First-principles data

compound	space group	system	functional	result	experimental value
hexagonal S1 Se1 Ta1	P6_3mc, hexagonal	-	DFT (PBEsol)	calculated electronic band gap 0.0 eV	S1 Se1 Ta1 (phase not stated): band gap = 0 eV (a metal, no gap)
tetragonal lithium yttrium tetrafluoride	I4_1/a, tetragonal	-	r2SCAN meta-GGA	Γ_4ph/Γ_total of heat-carrying phonons at 300 K (r2SCAN, BTE) 8 %	-
trigonal Bi5 Hg2 Li3 Na2	P3m1, trigonal	-	r2SCAN+rVV10	enthalpy of formation -0.3 eV/atom	-
c-sodium tetraselenophosphate	-	-	at 0 K, r2SCAN	largest clamped electro-optic coefficient 4.32 pm/V; maximum clamped electro-optic figure of merit n³r 44.0 pm/V; maximum clamped EO figure of merit n³r/εr (εr in the field direction) 3.87 pm/V	-
hexagonal B1 O6 Sc3	P6_3/m, hexagonal	temperature: 300	Boltzmann equation in PET-MAD, on a structure that the potential relaxed and DFT didn't	proportion of lattice thermal conductivity due to interband phonon tunnelling at 300 K (Boltzmann transport, machine-learned interatomic potential) 7 %; four-phonon scattering fraction for heat-carrying phonons at 300 K (BTE, MLIP) 6 %; phonon mean free path at 50% cumulative lattice thermal conductivity at 300 K (BTE, machine-learning potential) 14.8 nm	-
monoclinic Lu1 Nb1 O6 Sr2	P2_1/c, monoclinic	-	r2SCAN meta-GGA	magnetization M 0.0 μ_B/atom	-
tetragonal Ir1 La1 Si1	I4_1md, tetragonal	-	r2SCAN meta-GGA	density 9.13 g/cc; decomposition energy ΔEd (compound minus competing phases) 72 meV per atom; crystal binding energy relative to isolated atoms 6.27 eV/atom; density of states at the Fermi level 0.42 per eV per atom	-
orthorhombic Cl1 S1 Se4 Th2	Pmm2, orthorhombic	-	r2SCAN+rVV10, from the optical spectrum	intraband plasma frequency 4.17 eV	-
Cs2CuMoCl6	Fm-3m	-	HSE06 hybrid DFT	magnetization M 0.0 μ_B/atom	-
La2Sn2O7	Fd-3m	-	DD-r2SCANH with spin-orbit coupling	calculated electronic band gap 5.5 eV	optical gap = 3.93 eV (cubic, hydrothermal powder, 13 nm crystallites, from absorption edge, UV-vis diffuse reflectance)
orthorhombic Pt1 Sc1 Si1	Pnma, orthorhombic	-	DFT (PBE)	density 8.84 g/cc; decomposition energy ΔEd (compound minus competing phases) -49 meV per atom; crystal binding energy relative to isolated atoms 5.93 eV/atom; density of states at the Fermi level 0.39 per eV per atom	-
monoclinic Mg1 Nb2 O4	C2/m, monoclinic	-	r2SCAN meta-GGA	volume per atom 11 Å^3/atom	-
monoclinic Br4 Hf1 I2 Zr2	Cm, monoclinic	-	HSE06 hybrid DFT	calculated electronic band gap 1.0 eV	-
rhombohedral Ge1 Tb2 Te1	R-3m, rhombohedral	-	r2SCAN+rVV10	volume per atom 28 Å^3/atom	-
SrGeO3	Pm-3m	-	r2SCAN, of the electrons alone, at long wavelengths	refractive index 2.069; optical birefringence 0.000	-
3R-molybdenum(IV) selenide	R3m, rhombohedral	-	HSE06, on the structure from r2SCAN+rVV10	HSE06 electronic dielectric constant 12.64	MoSe2 (2H, P63/mmc): electronic permittivity = 17.1 (in the basal plane, infrared reflectivity)
rhombohedral Ag1 Al1 Cu2 O2 Pt7	R3m, rhombohedral	-	r2SCAN+rVV10	largest principal plasma frequency 6.48 eV; plasma frequency anisotropy (ωp,max − ωp,min) 6.06 eV	-
orthorhombic Ba2 I6 Sr1	Immm, orthorhombic	-	r2SCAN meta-GGA	optical dielectric constant 3.62	-
orthorhombic As2 O1	Pmn2_1, orthorhombic	-	r2SCAN, of the electrons alone	optical birefringence 0.467; refractive index 3.413	-
tetragonal Na2 Pb4 Tb1 Tl1	P4/mmm, tetragonal	-	a learned potential, quasi-harmonic to first order, on a structure that the potential relaxed and DFT didn't	αL (directional avg., 300 K, ML potential) 23.4 ppm/K; thermodynamic Grüneisen parameter at 300 K computed with a machine-learned interatomic potential 1.82; MLIP-predicted isochoric thermal pressure coefficient at 300 K 2.75 MPa/K; axial thermal expansivity along a at T = 300 K using a machine-learned force field 21.9 ppm/K; linear thermal expansivity parallel to b at T = 300 K (machine-learned force field) 21.9 ppm/K; thermal expansion coefficient along the c axis at 300 K from a machine-learned potential 26.4 ppm/K	-
ThPt2	I4/mmm	-	PBEsol with the coupling to phonons	electronic heat capacity coefficient γel 2.50 mJ/(mol K²)	-
hexagonal Br3 Cs1 Y1	P6_3/mmc, hexagonal	-	r2SCAN+rVV10	magnetization M 0.0 μ_B/atom	-
orthorhombic Hg1 In2 Li1 Mg2	Pmma, orthorhombic	-	r2SCAN meta-GGA	solar-weighted absorptance of a planar surface 16 %; plasmonic quality factor −ε1/ε2 at 250 nm 2.82; optical reflectance for 250 nm light 78 %; daylight transmittance at a film thickness of 10 nm 20 %; difference in reflectivity between polarization directions at a wavelength of 250 nm 5 points	-
hexagonal Nb1 Se2 Sn1	P-6m2, hexagonal	-	r2SCAN+rVV10	enthalpy of formation -0.7 eV/atom	-
monoclinic Cs1 O6 V1 W1	Cm, monoclinic	-	r2SCAN, of the electrons alone, at long wavelengths	refractive index 1.907; optical birefringence 0.204	-
CaBe2Ge2-type PrNi2As2	-	-	r2SCAN meta-GGA	density 8.12 g/cc; decomposition energy ΔEd (compound minus competing phases) -7 meV per atom; density of states at the Fermi level 0.36 per eV per atom	-
rhombohedral C1 F1 K3 O3	R-3c, rhombohedral	-	r2SCAN meta-GGA	static εr 6	-
NaN3	C2/m	-	r2SCAN meta-GGA	magnetization M 0.0 μ_B/atom	-
orthorhombic Ba1 Cu1 S3 Y1	Cmcm, orthorhombic	temperature: 300	r2SCAN+rVV10	lattice thermal conductivity along the most conductive direction at 300 K (BTE, r2SCAN) 4.25 W/(m·K); lowest directional κL at 300 K (r2SCAN+vdW) 2.28 W/(m·K); r2SCAN+rVV10 anisotropy ratio (max/min) of the lattice thermal conductivity at 300 K 1.9; r2SCAN-BTE orientationally averaged lattice thermal conductivity at 300 K in the isotopically pure limit 3.09 W/(m·K); mean fractional phonon linewidth ⟨Γ/ω⟩ at T = 300 K from vdW-corrected r²SCAN 1.9 %; Γ_4ph/Γ_total of heat-carrying phonons at 300 K (r2SCAN, BTE) 13 %	-
rhombohedral Ba1 F4 Pb1	R-3m, rhombohedral	-	HSE06 hybrid DFT	calculated smallest direct gap 6.31 eV; calculated electronic band gap Eg with SOC included 5.68 eV; density 6.22 g/cc; decomposition energy ΔEd (compound minus competing phases) 5 meV per atom	-
HgHCO3	P-1	-	HSE06+D3	calculated electronic band gap 4.6 eV	-
HoMo6S8	R-3	-	r2SCAN+rVV10	charge-current spin polarization Pj (majority spin positive) 0.0 %; rms Fermi velocity 2.17 10⁵ m/s; minimum plasma frequency over all directions 1.08 eV; resistivity × mean free path (ρλ) 45.9 10⁻¹⁶ Ω m²; resistivity–mean free path product along the most favorable axis 22.5 10⁻¹⁶ Ω m²; ρλ along the worst axis 95.7 10⁻¹⁶ Ω m²	-